First-principles data

[a calculation of effective masses (r2SCAN on HSE06's structure, without spin-orbit coupling)] tetragonal CdO (cadmium monoxide) (P4_2/mnm, No. 136): ⟨m_h*⟩ = 0.61 m₀, m*_DOS,e = 0.08 m₀, lightest principal electron mass = 0.06 m₀, heaviest principal electron mass = 0.12 m₀, interband spacing to the next-higher band at the electron band edge = 4.35 eV, hole density-of-states effective mass = 1.09 m₀; vs experiment: CdO (Fm-3m): electron mass = 0.2 m_e (300 K)
[r²SCAN] KBrF4 (I4/mcm): density ρ = 3.08 g cm⁻³, ΔE vs. competing phases = -76 meV per atom, cohesive energy (E_coh) = 2.69 eV per atom
[r²SCAN] Na2PtH5 (P4/mmm): logarithmic average phonon frequency ω_log in r2SCAN = 66.5 meV, λ⟨ω²⟩ (r2SCAN) = 2684 meV²
[r²SCAN] tetragonal intermetallic LiCaNb (P4/nmm, No. 129): density ρ = 3.05 g cm⁻³, cohesive energy (E_coh) = 3.22 eV per atom